CuP4 in P21/c, (010) surface, 9.7 Å film
functional: WC
remark: doubtful: it includes the strain energy of another functional's geometry
surface energy per unit area: 0.73 J m-2

Mg2Pd4AuBi in R-3m, (11-20) surface, 9.1 Å film
functional: AM05
remark: doubtful: it includes the strain energy of another functional's geometry
surface energy per unit area: 1.05 J m-2

Li3ClI2 (100) surface in Imm2, 4.3 Å slab
functional: PET-OMat-S (machine-learned potential)
surface energy per unit area: 0.10 J m-2

MgZr3Pt2PdIn2 (010) surface in Amm2, 6.5 Å slab
functional: DFT (r2SCAN)
surface energy per unit area: 1.75 J m-2

strontium zincate (11-20) surface in R-3m, 7.6 Å slab
functional: DFT (r2SCAN)
surface energy per unit area: 0.59 J m-2

HfTaB4 in P6/mmm, (11-20) surface, 4.7 Å film
functional: DFT (r2SCAN)
surface energy per unit area: 3.17 J m-2

Ni7Al (100) surface in I4/mmm, 5.2 Å slab
functional: EAM (force field)
surface energy per unit area: 2.05 J m-2

Pb2HgS3 (100) surface in C2/m, 18.0 Å slab
functional: HISS+SOC
remark: doubtful: it includes the strain energy of another functional's geometry
surface energy per unit area: 0.29 J m-2

YMnSiN (100) surface in P4/nmm, 3.6 Å slab
functional: DFT-PBEsol
surface energy per unit area: 1.83 J m-2

Rh3Sn4 in C2/m, (100) surface, 12.5 Å film
functional: r2SCAN+rVV10
remark: doubtful: it includes the strain energy of another functional's geometry
surface energy per unit area: 1.79 J m-2

MgHfZn2 (110) surface in Fm-3m, 9.1 Å slab
functional: DFT (r2SCAN)
surface energy per unit area: 1.39 J m-2

Ba2Ca3Ag2 (110) surface in C2/m, 12.6 Å slab
functional: DFT (LDA)
remark: doubtful: it includes the strain energy of another functional's geometry
surface energy per unit area: 0.60 J m-2

LaRuSn3 (100) surface in I4mm, 9.5 Å slab
functional: DFT-PBEsol
surface energy per unit area: 1.01 J m-2

TaNbGe (001) surface in Pnma, 16.9 Å slab
functional: BEEF-vdW
remark: doubtful: it includes the strain energy of another functional's geometry
surface energy per unit area: 2.26 J m-2

Au3Ag2Zn2 (001) surface in C2/m, 12.6 Å slab
functional: DFT-PBEsol
surface energy per unit area: 1.38 J m-2

Ti2Co6B (111) surface in Fm-3m, 16.7 Å slab
functional: PET-OMat-S (machine-learned potential)
surface energy per unit area: 2.49 J m-2